r2SCAN predicts that S on C's site in 4H-SiC [P63mc] (on the hexagonal site of C, net spin 0 μB at charge +2 and 1 μB at charge +1) (remark: such values missed their lab check) has a reorganisation energy λ for q = +2, starting at the q = +1 equilibrium geometry of 0.62 eV, a Huang–Rhys S of the final charge state +2 after a vertical transition at the geometry of charge state +1 of 10, an effective phonon energy ħΩ in charge state +2, along the +2/+1 configuration coordinate of 54 meV, an effective phonon energy ħΩ in charge state +1, along the +2/+1 configuration coordinate of 41 meV and a photoluminescence linewidth at 0 K for recombination of a valence-band hole with the defect in charge state +1 of 0.50 eV.
r2SCAN predicts that interstitial O (Oᵢ) in GaN (gallium(III) nitride) (total spin moment of 1 μB in the +1 charge state and 0 μB in the 0 charge state) (remark: the same atoms are lower as another defect; from an extrapolated curve; such values missed their lab check) has a reorganisation energy λ for q = +1, starting at the q = 0 equilibrium geometry of 1.08 eV and a Huang–Rhys S of the final charge state +1 after a vertical transition at the geometry of charge state 0 of 35.
DD-r2SCAN gives vanadium incorporated on the Hf sublattice in baddeleyite-type hafnia (total spin moment of 1 μB in the +2 charge state and 0 μB in the +1 charge state) (remark: the same atoms are lower as another defect; from an extrapolated curve; such values missed their lab check) a reorganisation energy λ for q = +2, starting at the q = +1 equilibrium geometry of 1.19 eV and a Huang–Rhys S of the final charge state +2 after a vertical transition at the geometry of charge state +1 of 36.
HSE06 predicts that Ge on N's site in beta-Si3N4 [P63/m] (on the N site with 3 Si neighbours at a mean 1.74 Å, net spin 1 μB at charge 0 and 0 μB at charge -1, in a metastable form at charge 0) (remark: one charge is never the lowest (negative U); it has rearranged away from the named sites; such values missed their lab check) has a reorganisation energy λ for q = 0, starting at the q = -1 equilibrium geometry of 1.06 eV and a reorganisation energy λ for q = -1, starting at the q = 0 equilibrium geometry of 1.39 eV.